DFT results

Cd₂Hg₂Se₂STe in Pm, no. 6
functional: DFT-PBEsol
formation enthalpy: -0.3 eV per atom

In5As2Sb3 in Imm2
functional: PET-OMat-S (machine-learned potential)
formation enthalpy: -0.2 eV per atom

NaAlAsH in P6₃mc, no. 186
functional: r2SCAN+D3(BJ)
formation enthalpy: -0.6 eV per atom

Pd5Al7 in I4mm
functional: DFT-r2SCAN
formation enthalpy: -0.7 eV per atom

Hf₃Zr₂TiAu₃Cu₃ in Cmm2, no. 35
functional: SevenNet-0 (machine-learned potential)
formation enthalpy: -0.3 eV per atom

WNbMoAl in P4mm
functional: MACE-MPA-0 (machine-learned potential)
formation enthalpy: 0.0 eV per atom

BaLaNb₂O₆ in P4/mmm, no. 123
functional: DFT-PBEsol
formation enthalpy: -2.9 eV per atom

CsKNa₂C₄ in Pmm2, no. 25
functional: DFT-r2SCAN
formation enthalpy: 0.1 eV per atom